Crystal; Symmetry; Case; Theory; Remark; Result
NbC; I4/mmm; under -0.8% of biaxial strain in the (001) plane; rev-vdW-DF2; -; density of states within about 0.4 eV of the Fermi level 0.354 states/eV per atom
pyrite-type NiS2; -; Se atom occupying a S lattice site (SeS), site fraction 1/16; GGA-PBEsol; -; density of states within about 0.4 eV of the Fermi level 0.705 states/eV per atom
Hg3Sb2S2Cl8; C2/m; -; rVV10; -; mean electron mass 1.63 electron masses
orthorhombic CuNiZn2; No. 47; -; LDA (VWN); -; "density of states within about 0.2 eV of the Fermi level 0.395 states/eV per atom; mean Fermi velocity 6.761 10⁵ m/s"
trigonal BaGa4Sn(11-20); No. 156; 4.8 Å thick layer; r²SCAN; -; density of states within about 0.2 eV of the Fermi level 0.289 states/eV per atom
tetragonal I6LiNaO16; No. 81; -; PW91; -; "calculated widest gap near the Fermi level 2.920 eV; calculated gap between filled and empty levels 2.920 eV"
orthorhombic AlAsPdTi(100); No. 31; 9.0 Å thick layer; PET-OMat-S (machine-learned potential); -; surface energy 1.1 J/m²
tetragonal Ba2O9SrTi3; No. 99; Zr atom occupying a Ti lattice site (ZrTi) (site 2 of 3), site fraction 1/6; SevenNet-l3i5 (machine-learned potential); -; substitution energy -0.6 eV
Sb4Se3Te3; Pm; -; r²SCAN+D3(BJ); -; energy of formation -0.2 eV per atom
monoclinic AgCo10Pd3; No. 6; -; MACE-MPA-0 (machine-learned potential); -; "shear modulus (Hill average) 84.05 GPa; Young's modulus (Hill average) 217.4 GPa; highest zone-centre vibration of the computed cell 280.7 cm⁻¹; energy of mixing from Co5Pd2 and Co5Ag2 in the R-3m structure 3.625 meV/atom; Poisson's ratio (Hill average) 0.293; longitudinal speed of sound in a polycrystal 5.476 km/s"
face-centered cubic Ir; -; neutral H in an interstitial position (H(i)), supercell size: 36 atoms, reference: pure elements; PET-MAD-S 1.6 (machine-learned potential); -; defect formation energy 1.1 eV
trigonal Al4SSeTe2; No. 156; Sn atom occupying an Al lattice site (SnAl) (site 2 of 4), site fraction 1/16; PBEsol+D3; doubtful: it includes the strain energy of another functional's geometry; substitution energy 1.2 eV
monoclinic HgSe2Sn; No. 8; freestanding sheet, 2-layer slab; PBE+D3; -; ionization potential 5.4 eV
trigonal ordered Sc0.5Ga0.5N(11-20); No. 156; 10.2 Å thick layer; PET-OMAD-S (machine-learned potential); -; surface energy 1.4 J/m²
L11 CuNi(11-20); -; 8.8 Å thick layer; GGA-PBE; -; surface energy 2.0 J/m²
B2 MgY; No. 221; La atom occupying an Y lattice site (LaY), site fraction 1/16; GGA-PBE; -; density of states within about 0.4 eV of the Fermi level 1.046 states/eV per atom